Computed values

## pristine Ru(0001), reaction [C4H10O3P]H* + Ru(EtCp)(dmpd) → [C4H10O3P]Ru(EtCp)* + Hdmpd (Ru(EtCp)(dmpd) = (2,4-dimethylpentadienyl)(ethylcyclopentadienyl)ruthenium) at a full inhibitor layer of butylphosphonic acid (bound by BuPO3H2 → PC4H10O3* + ½ H2; 5.7 per nm²), slab cell with a surface area of 1.57 nm²
r2SCAN+rVV10 results
remark: not checked against measurements; from a constrained structure, not a true saddle; the reference layer relaxed to a lower form
TS energy relative to separated reactants: 6.77 eV
ETS − EIS, with the adsorbed state as initial state (IS): 7.37 eV

## a-SiO2 slab with 4.1 surface OH per nm², reaction O-H* + AlEt3 → O-AlEt2* + C2H6 (AlEt3 = triethylaluminium) at a full inhibitor layer of (dimethylamino)trimethylsilane (bound by SiMe3(NMe2) + H* → SiC3H9* + C2H7N; 2.8 per nm²), slab cell with a surface area of 1.45 nm²
r2SCAN+rVV10 results
remark: not checked against measurements; one patch of a glass that a learned potential made; the slab has a lower form
TS energy relative to separated reactants: 0.93 eV
ETS − EIS, with the adsorbed state as initial state (IS): 1.62 eV
shift of the transition-state energy by the inhibitor, inhibited less uninhibited surface, each at its best site: 1.95 eV
final-state energy with products adsorbed, relative to reactants at infinite separation: -2.14 eV
net reaction energy with reactants and products at infinite separation: -2.02 eV

## pristine Cu(111), reaction Hf(NMe2)4 → Hf(NMe2)3* + NMe2* (Hf(NMe2)4 = tetrakis(dimethylamido)hafnium) at a full inhibitor layer of ethanol (bound by EtOH → C2H5O* + ½ H2; 4.7 per nm²), less one molecule per cell,, slab cell with a surface area of 1.48 nm²
r2SCAN+rVV10 results
remark: not checked against measurements; an unconfirmed saddle; the inhibitors move aside, over an unknown barrier
TS energy relative to separated reactants: -0.14 eV
ETS − EIS, with the adsorbed state as initial state (IS): 0.85 eV

## a-Al2O3 slab with 7.2 surface OH per nm², reaction O-H* + MoCl5 → O-MoCl4* + HCl at a full inhibitor layer of iodoethane (bound by EtI + H* → C2H5* + HI; 4.5 per nm²), slab cell with a surface area of 1.11 nm²
optB88-vdW//r2SCAN+rVV10 results
remark: not checked against measurements; from a constrained structure, not a true saddle; one patch of a glass that a learned potential made; the slab has a lower form
TS energy relative to separated reactants: 0.18 eV
ETS − EIS, with the adsorbed state as initial state (IS): 1.60 eV
shift of the transition-state energy by the inhibitor, inhibited less uninhibited surface, each at its best site: 1.41 eV

## pristine W(110), reaction MoO2Cl2 → MoOCl2* + O* at a full inhibitor layer of butylphosphonic acid (bound by BuPO3H2 → PC4H10O3* + ½ H2; 5.4 per nm²), slab cell with a surface area of 1.48 nm²
r2SCAN+rVV10 results
remark: not checked against measurements; a higher saddle may lie on the way; other bonds change too; the inhibitors move aside, over an unknown barrier; the top may be a constrained point on the way into the layer
TS energy relative to separated reactants: 0.71 eV
shift of the transition-state energy by the inhibitor, inhibited less uninhibited surface, each at its best site: 5.74 eV

## a-HfO2 slab with 6.7 surface OH per nm², reaction O-H* + HfI4 → O-HfI3* + HI at a full inhibitor layer of acetylacetone (enol) (bound by Hacac + OH* → C5H7O2* + H2O; 3.3 per nm²), less one molecule per cell,, slab cell with a surface area of 1.19 nm²
ωB97M-V//r2SCAN+rVV10 results
remark: not checked against measurements; an unconfirmed saddle; one patch of a glass that a learned potential made
TS energy relative to separated reactants: -0.52 eV
ETS − EIS, with the adsorbed state as initial state (IS): 1.36 eV
shift of the transition-state energy by the inhibitor, inhibited less uninhibited surface, each at its best site: 1.73 eV

## clean TiN(100), reaction Mo(C6H6)2 → C12H11Mo* + H* (by C-H scission, on the surface's metal atoms) at a full inhibitor layer of aniline (bound by aniline → C6H6N* + ½ H2; 4.5 per nm²), slab cell with a surface area of 1.78 nm²
rev-vdW-DF2//r2SCAN+rVV10 results
remark: not checked against measurements; a spectator ligand has slipped on or left its metal; a structure isn't fully relaxed
TS energy relative to separated reactants: 3.85 eV
shift of the transition-state energy by the inhibitor, inhibited less uninhibited surface, each at its best site: 3.37 eV

## amorphous Si3N4 with 4.3 NH2 and 4.3 NH per nm², reaction N-H* + Hf(NMe2)4 → N-Hf(NMe2)3* + HNMe2 (Hf(NMe2)4 = tetrakis(dimethylamido)hafnium) at a full inhibitor layer of 1,2,4-triazole (bound by triazole + NH2* → C2H2N3* + NH3; 3.4 per nm²), less one molecule per cell,, 1.16 nm² cell
ωB97M-V//r2SCAN+rVV10 results
remark: not checked against measurements; its edge-sharing tetrahedra may be unusually reactive; one patch of a glass that a learned potential made; the slab has a lower form
TS energy relative to separated reactants: -0.23 eV
ETS − EIS, with the adsorbed state as initial state (IS): 1.35 eV
shift of the transition-state energy by the inhibitor, inhibited less uninhibited surface, each at its best site: 0.76 eV
final-state energy with products adsorbed, relative to reactants at infinite separation: -0.47 eV
net reaction energy with reactants and products at infinite separation: -0.64 eV